* La₂LiZnSi₂ (#187): GGA-PBEsol V/N 21.7 A^3/atom
* BaTaN₂ (#166): GGA-PBEsol V/N 14.1 A^3/atom